formula, space group, case, theory, result
Fr2PoCl4Br2, I4/mmm, "(100) surface, 7.7 Å film", HSE06, calculated lowest direct band-gap energy E_dir 4.258 eV
Na2PdH6, No. 225, -, r2SCAN, volume per atom 10.7 Å^3/atom